compound; system; method; remark; core-level Ir 4f7/2 binding energy (from the Fermi level, calibrated to one measured line) [eV]; core-level Ir 4f7/2 binding-energy shift (relative to the substrate's own line) [eV]; initial-state part of the Ir 4f7/2 shift (relative to the substrate's own line) [eV]; final-state (screening) part of the Ir 4f7/2 shift (relative to the substrate's own line) [eV]
Ir(111) surface with a 1/4 ML (2×2) oxygen overlayer in fcc hollow sites; "surface Ir atom (bonded to 9 Ir, and to N of the adsorbate; 1.2 Å below the adsorbate-free surface's top heavy atom) beside intact adsorbed N2O, θ = 0.98 nm⁻²"; r²SCAN ΔSCF on r²SCAN+rVV10 geometries; at best metastable, as a reacted form is lower; 60.64; -0.17; -0.27; 0.10